Simulation summary

orthorhombic Ge2ON2(110) on a hafnium oxide (010) (Pbca) substrate by r2SCAN+rVV10 with HSE06 band edges → VBO (Ge2ON2 relative to HfO2) 0.554 eV, CBO (Ge2ON2 relative to HfO2) -0.997 eV
Pnma Ca2Sn(100) on C2/c ZnSiO3(110), fit 2 by r2SCAN+rVV10 with HSE06 band edges → VBO (Ca2Sn relative to ZnSiO3) 4.90 eV, CBO (Ca2Sn relative to ZnSiO3) -0.272 eV
cubic cesium tellurium chloride (110) on a monoclinic hafnium trisulfide (001) substrate by r2SCAN+rVV10 with HSE06 band edges → VBO (Cs2TeCl6 relative to HfS3) -0.347 eV, CBO (Cs2TeCl6 relative to HfS3) 0.904 eV
orthorhombic germanium monosulfide (100) on a rhombohedral copper aluminum oxide (01-12) substrate by r2SCAN+rVV10 with HSE06 band edges → VBO (GeS relative to CuAlO2) 0.691 eV, CBO (GeS relative to CuAlO2) -1.12 eV
titanium dioxide (100) (P42/mnm) on a tetragonal manganese dioxide (100) substrate by r2SCAN+rVV10 with HSE06 band edges → VBO (TiO2 relative to MnO2) 0.00902 eV, CBO (TiO2 relative to MnO2) 1.61 eV
rhombohedral strontium nitride iodide (10-11) on a tetragonal platinum(II) sulfide (110) substrate by r2SCAN+rVV10 with HSE06 band edges → VBO (Sr2NI relative to PtS) -0.334 eV, CBO (Sr2NI relative to PtS) 0.899 eV
cubic zirconia(110) on a trigonal silica(10-10) substrate by r2SCAN+rVV10 with HSE06 band edges → VBO (ZrO2 relative to SiO2) 0.404 eV, CBO (ZrO2 relative to SiO2) -2.46 eV
Fm-3m PrN(100) on Pnnm FeAs2(101) by r2SCAN+rVV10 with HSE06 band edges (remark: 4f levels left out) → VBO (PrN relative to FeAs2) -0.345 eV, CBO (PrN relative to FeAs2) -1.25 eV
orthorhombic cadmium diphosphide (100) on a rhombohedral potassium lutetium sulfide (10-14) substrate by r2SCAN+rVV10 with HSE06 band edges → VBO (CdP2 relative to KLuS2) 0.975 eV, CBO (CdP2 relative to KLuS2) -0.190 eV
cubic cesium hexachlorostannate (111) on a rhombohedral GST124(0001) substrate by r2SCAN+rVV10 with HSE06 band edges → VBO (Cs2SnCl6 relative to GeSb2Te4) -3.29 eV, CBO (Cs2SnCl6 relative to GeSb2Te4) 0.402 eV
F-43m AlP(110) on Fm-3m BaS(100) by r2SCAN+rVV10 with HSE06 band edges → VBO (AlP relative to BaS) 0.661 eV, CBO (AlP relative to BaS) -0.139 eV
tetragonal tin dioxide (110) on a rhombohedral NaTlO2(10-14) substrate by r2SCAN+rVV10 with HSE06 band edges → VBO (SnO2 relative to NaTlO2) -0.626 eV, CBO (SnO2 relative to NaTlO2) 0.400 eV
P21/m ZrSe3(001) on C2/m Al2O3(100) by r2SCAN+rVV10 with HSE06 band edges → VBO (ZrSe3 relative to Al2O3) 1.95 eV, CBO (ZrSe3 relative to Al2O3) -3.74 eV
orthorhombic strontium zirconate (010) on a tetragonal barium titanate (100) substrate by r2SCAN+rVV10 with HSE06 band edges → VBO (SrZrO3 relative to BaTiO3) -0.485 eV, CBO (SrZrO3 relative to BaTiO3) 1.53 eV
rhombohedral chromium tribromide (0001) on a cubic strontium selenide (100) substrate by r2SCAN+rVV10 with HSE06 band edges → VBO (CrBr3 relative to SrSe) -2.21 eV, CBO (CrBr3 relative to SrSe) -2.15 eV
orthorhombic RuGa2(010) on an orthorhombic barium hydride (001) substrate, coincidence cell 2 by r2SCAN+rVV10 with HSE06 band edges → VBO (RuGa2 relative to BaH2) 2.50 eV, CBO (RuGa2 relative to BaH2) -0.796 eV
P-4m2 InGaSb2(100) [zincblende (110)] on Fd-3m C(110) by r2SCAN+rVV10 with HSE06 band edges → VBO (InGaSb2 relative to C) 0.330 eV, CBO (InGaSb2 relative to C) -4.86 eV
cubic indium arsenide (110) on a tetragonal copper indium diselenide (110) substrate by r2SCAN+rVV10 with HSE06 band edges → VBO (InAs relative to CuInSe2) 0.312 eV, CBO (InAs relative to CuInSe2) -0.139 eV
F-43m BeTe(110) on Fm-3m Na2O(110) by r2SCAN+rVV10 with HSE06 band edges → VBO (BeTe relative to Na2O) 3.04 eV, CBO (BeTe relative to Na2O) 1.83 eV
Pnma SnS(100) on Cmcm Sr2Ta2O7(010) by r2SCAN+rVV10 with HSE06 band edges → VBO (SnS relative to Sr2Ta2O7) 2.87 eV, CBO (SnS relative to Sr2Ta2O7) -0.261 eV
cubic strontium sulfide (100) on a rhombohedral sodium lutetium sulfide (10-14) substrate by r2SCAN+rVV10 with HSE06 band edges → VBO (SrS relative to NaLuS2) -0.289 eV, CBO (SrS relative to NaLuS2) -0.120 eV
cubic lithium bromide (100) on a cubic strontium titanate (100) substrate by r2SCAN+rVV10 with HSE06 band edges → VBO (LiBr relative to SrTiO3) 0.698 eV, CBO (LiBr relative to SrTiO3) 3.50 eV
rhombohedral antimony telluride (0001) on a trigonal hafnium disulfide (0001) substrate, coincidence cell 2 by r2SCAN+rVV10 with HSE06 band edges → VBO (Sb2Te3 relative to HfS2) 1.42 eV, CBO (Sb2Te3 relative to HfS2) -0.214 eV
cubic cesium auride (110) on a trigonal titanium disulfide (0001) substrate by r2SCAN+rVV10 with HSE06 band edges → VBO (CsAu relative to TiS2) 0.785 eV, CBO (CsAu relative to TiS2) 1.24 eV
I4/mmm Ba2ZrO4(001) on Fm-3m CsF(100) by r2SCAN+rVV10 with HSE06 band edges → VBO (Ba2ZrO4 relative to CsF) 2.83 eV, CBO (Ba2ZrO4 relative to CsF) 0.0912 eV
rhombohedral thallium bismuth telluride (0001) on a hexagonal molybdenum diselenide (0001) substrate by r2SCAN+rVV10 with HSE06 band edges → VBO (TlBiTe2 relative to MoSe2) 0.916 eV, CBO (TlBiTe2 relative to MoSe2) -0.289 eV
R-3m Ba3As2O8(0001) on R-3m Bi2Te3(0001) by r2SCAN+rVV10 with HSE06 band edges → VBO (Ba3As2O8 relative to Bi2Te3) -0.839 eV, CBO (Ba3As2O8 relative to Bi2Te3) 5.17 eV
cubic lead telluride (111) on an orthorhombic ruthenium diphosphide (010) substrate by r2SCAN+rVV10 with HSE06 band edges → VBO (PbTe relative to RuP2) 0.855 eV, CBO (PbTe relative to RuP2) 0.194 eV
rhombohedral chromium germanium telluride (0001) on a rhombohedral RbHoS2(0001) substrate by r2SCAN+rVV10 with HSE06 band edges (remark: 4f levels left out) → VBO (CrGeTe3 relative to RbHoS2) -0.192 eV, CBO (CrGeTe3 relative to RbHoS2) -2.69 eV
cubic potassium fluoride (100) on an orthorhombic cadmium diphosphide (100) substrate by r2SCAN+rVV10 with HSE06 band edges → VBO (KF relative to CdP2) -4.28 eV, CBO (KF relative to CdP2) 2.00 eV
F-43m CuI(100) on C2/m Ga2O3(100) by r2SCAN+rVV10 with HSE06 band edges → VBO (CuI relative to Ga2O3) 3.35 eV, CBO (CuI relative to Ga2O3) 1.73 eV [observed: the interface of Ga2O3 with CuI: valence band offset 0.25 eV (in size, XPS Kraut method), conduction band offset 1.25 eV (in size, XPS Kraut method)]
P63/mmc LaSeF(10-10) on P63/mmc YSF(10-10) by r2SCAN+rVV10 with HSE06 band edges → VBO (LaSeF relative to YSF) 0.821 eV, CBO (LaSeF relative to YSF) -0.264 eV